Simulation summary

| compound | system | theory | remark | result |
|---|---|---|---|---|
| AlN(10-10) with one NH2 on each surface Al atom and one H on each surface N atom | Al atom (bonded to 3 Cl, and to 2 N of the surface) of intact adsorbed AlCl3, coverage 1.08 per nm² | r²SCAN ΔSCF on r²SCAN+rVV10 geometries | not checked against measurements | shift in Al 2p3/2 core ionisation energy relative to aluminum attached to 3 Cl in AlCl3 gas -4.20 eV; initial-state part of BE(Al 2p3/2) − BE(2p3/2 of Al bonded to 3 Cl in AlCl3 gas) -2.85 eV; final-state contribution to the Al 2p3/2 core-level shift relative to Al bonded to 3 Cl in gas-phase AlCl3 -1.35 eV |
| Al2O3 (amorphous, bare surface) | Al atom (bonded to 3 C, and to O of the surface) of intact adsorbed AlMe3, coverage 0.90 per nm² | PBEsol ΔSCF on r²SCAN+rVV10 geometries | its lab check passed, but had no case like this; one small patch, and a learned potential made the glass; at best metastable, as a reacted form is lower | EB(Al 2p3/2) − EB(substrate Al 2p3/2) -0.89 eV |